First-principles data

AgZnPO4 (I-4, No. 82), (100)-oriented surface, 12.8 Å thin film / DFT-r2SCAN / CBM depth below vacuum: 4.71 eV
Ca2CoWO6 (P21/c, No. 14), neutral O vacancy defect (site 1 of 3), supercell size: 40 atoms / DFT-r2SCAN / net spin magnetization integrated over the cell: 10 μ_B / largest local magnetic moment (spin contribution): 2.512 μ_B